Calculated properties

compound & method & remark & result \\
\hline
zirconia (100) (Pca2$_{1}$)/hafnium oxide (010) (Pbca) stack, fit 2 & r²SCAN+rVV10 & - & W$_{sep}$ 3.72 J m⁻²; shortest film–substrate distance 2.01 Å; interfacial dipole -0.0165 eV \\
antimony (0001)/rock salt-type magnesium oxide (001) stack & r²SCAN+rVV10 & this method failed a lab check: a work of adhesion's change between two substrates & W$_{sep}$ 0.320 J m⁻²; adhesion energy W$_{ad}$ (capped at twice the metal's surface energy) 0.323 J m⁻²; Young–Dupré contact angle 85.7 degrees \\
Pm-3m LaAlO3(110) on R-3m Sb2Te3(0001) & r²SCAN+rVV10 & - & W$_{sep}$ 0.372 J m⁻²; shortest film–substrate distance 3.18 Å; interfacial dipole -0.0319 eV \\
Im-3m Li(110) on P213 CoSi(100), fit 3 & r²SCAN+rVV10 & - & W$_{sep}$ 2.19 J m⁻²; shortest film–substrate distance 2.39 Å; contact potential V$_{c}$ -1.35 eV \\
copper gallium sulfide (110) (I-42d)/InGaSb$_{2}$ (100) (P-4m2) [zincblende (110)] stack & r²SCAN+rVV10 & - & W$_{sep}$ 0.440 J m⁻²; shortest film–substrate distance 2.51 Å; interfacial dipole 0.760 eV \\
CuZn (110)/anti-rutile-type dititanium nitride (111) stack & r²SCAN+rVV10 & - & W$_{sep}$ 2.46 J m⁻²; adhesion energy W$_{ad}$ (capped at twice the metal's surface energy) 2.46 J m⁻²; Young–Dupré contact angle 58.2 degrees; interfacial spacing d 2.23 Å \\
P63/mmc Ru(0001) on R-3m Sr2NI(10-14), fit 2 & r²SCAN+rVV10 & this method failed a lab check: work of separation & W$_{sep}$ 1.37 J m⁻² \\
Ta$_{3}$Al$_{2}$C (100) (P4$_{1}$32)/Co$_{2}$AlSi$_{2}$ (11-20) (P-3m1) stack & r²SCAN+rVV10 & - & W$_{sep}$ 3.52 J m⁻²; shortest film–substrate distance 1.94 Å; contact potential V$_{c}$ -0.749 eV \\
Pm-3m HfRu(100) on P6/mmm BaAg5(10-10) & r²SCAN+rVV10 & - & W$_{sep}$ 2.78 J m⁻²; shortest film–substrate distance 2.70 Å; contact potential V$_{c}$ 0.377 eV \\
HoNiSb (110) (F-43m)/Ba$_{4}$Sb$_{2}$O (001) (I4/mmm) stack & r²SCAN+rVV10 & - & W$_{sep}$ 0.843 J m⁻²; shortest film–substrate distance 2.57 Å; interfacial dipole 0.881 eV \\
MgPSe$_{3}$ (0001) (R-3)/cesium tellurium bromide (111) (Fm-3m) stack & r²SCAN+rVV10 & - & W$_{sep}$ 0.229 J m⁻²; shortest film–substrate distance 3.86 Å; interfacial dipole 0.0881 eV \\
Pmmm KAuO2(011) on P21/m HfSe3(001) & r²SCAN+rVV10 & - & W$_{sep}$ 0.336 J m⁻²; shortest film–substrate distance 3.15 Å; interfacial dipole -0.0843 eV \\
niobium (110) (Im-3m)/thallium monoselenide (110) (I4/mcm) stack & r²SCAN+rVV10 & this method failed a lab check: work of separation & W$_{sep}$ 1.84 J m⁻² \\
Pmn21 Cu2MgSiS4(010) on Pbam PbZrO3(011) & r²SCAN+rVV10 & - & W$_{sep}$ 0.599 J m⁻²; shortest film–substrate distance 1.89 Å; interfacial dipole 0.877 eV \\
rubidium selenide (111) (Fm-3m)/zirconia (111) (Fm-3m) stack & r²SCAN+rVV10 & - & W$_{sep}$ 0.216 J m⁻²; shortest film–substrate distance 3.07 Å; interfacial dipole -0.525 eV \\
P-3m1 Ag2F(10-10) on F-43m ZnSe(100), fit 2 & r²SCAN+rVV10 & this method failed a lab check: work of separation & W$_{sep}$ 1.26 J m⁻² \\
niobium (110) (Im-3m)/niobium gallium carbide (0001) (P6$_{3}$/mmc) stack & r²SCAN+rVV10 & - & W$_{sep}$ 5.10 J m⁻²; shortest film–substrate distance 2.86 Å; contact potential V$_{c}$ -0.0847 eV \\
I41/amd Sn(100) on P6/mmm AlB2(0001), fit 2 & r²SCAN+rVV10 & - & W$_{sep}$ 1.31 J m⁻²; shortest film–substrate distance 2.46 Å; contact potential V$_{c}$ -1.96 eV \\
P63/mmc Mg(10-10) on Fm-3m LaMg3(110), fit 2 & r²SCAN+rVV10 & - & W$_{sep}$ 1.48 J m⁻²; shortest film–substrate distance 2.88 Å; contact potential V$_{c}$ 0.0159 eV \\
Ca$_{5}$P$_{3}$O$_{12}$F (0001) (P6$_{3}$/m)/molybdenum ditelluride (0001) (P6$_{3}$/mmc) stack & r²SCAN+rVV10 & - & W$_{sep}$ 0.312 J m⁻²; shortest film–substrate distance 3.17 Å; interfacial dipole -0.180 eV \\
SrZnF$_{4}$ (001) (I4$_{1}$/a)/gallium arsenide (100) (F-43m) stack & r²SCAN+rVV10 & - & W$_{sep}$ 0.805 J m⁻²; shortest film–substrate distance 2.09 Å; interfacial dipole -1.84 eV \\
Ba$_{3}$In$_{2}$O$_{6}$ (001) (I4/mmm)/tin telluride (100) (Fm-3m) stack & r²SCAN+rVV10 & - & W$_{sep}$ 0.565 J m⁻²; shortest film–substrate distance 2.19 Å; interfacial dipole -2.05 eV \\
zinc germanium phosphide (110) (I-42d)/zirconium triselenide (001) (P2$_{1}$/m) stack & r²SCAN+rVV10 & - & W$_{sep}$ 0.326 J m⁻²; shortest film–substrate distance 3.09 Å; interfacial dipole 0.364 eV \\
aluminum (100) (Fm-3m)/molybdenum dioxide (010) (P2$_{1}$/c) stack, fit 4 & r²SCAN+rVV10 & - & W$_{sep}$ 2.43 J m⁻²; shortest film–substrate distance 1.72 Å; contact potential V$_{c}$ -1.71 eV \\
zinc oxide (11-20) (P6$_{3}$mc)/silicon (110) (Fd-3m) stack, fit 4 & r²SCAN+rVV10 & - & W$_{sep}$ 2.31 J m⁻²; shortest film–substrate distance 1.68 Å; interfacial dipole -0.646 eV \\
HgCdO$_{2}$ (100) (C2/m)/yttrium orthosilicate (10-1) (C2/c) stack & r²SCAN+rVV10 & - & W$_{sep}$ 1.18 J m⁻²; shortest film–substrate distance 2.18 Å; interfacial dipole 0.315 eV \\
cobalt disilicide (111) (Fm-3m)/MgAg (110) (Pm-3m) stack & r²SCAN+rVV10 & - & W$_{sep}$ 2.30 J m⁻²; shortest film–substrate distance 2.48 Å; contact potential V$_{c}$ 1.03 eV \\
lanthanum oxytelluride (101) (I4/mmm)/gallium arsenide (111)B (F-43m) stack, fit 2 & r²SCAN+rVV10 & - & W$_{sep}$ 1.21 J m⁻²; shortest film–substrate distance 1.90 Å; interfacial dipole -3.23 eV \\
silver subfluoride (10-10) (P-3m1)/zinc aluminum selenide (100) (I-4) stack & r²SCAN+rVV10 & this method failed a lab check: work of separation & W$_{sep}$ 0.445 J m⁻² \\
iron platinum (001) (P4/mmm)/calcium hydride iodide (001) (P4/nmm) stack & r²SCAN+rVV10 & this method failed a lab check: work of separation & W$_{sep}$ 0.602 J m⁻² \\
Ag$_{2}$BaSnS$_{4}$ (001) (I222)/calcium molybdate (112) (I4$_{1}$/a) stack & r²SCAN+rVV10 & - & W$_{sep}$ 0.765 J m⁻²; shortest film–substrate distance 2.73 Å; interfacial dipole 0.344 eV \\
aluminum (111) (Fm-3m)/Sr$_{2}$Nb$_{5}$O$_{9}$ (001) (P4/mmm) stack, fit 2 & r²SCAN+rVV10 & - & W$_{sep}$ 1.07 J m⁻²; shortest film–substrate distance 1.98 Å; contact potential V$_{c}$ 1.15 eV \\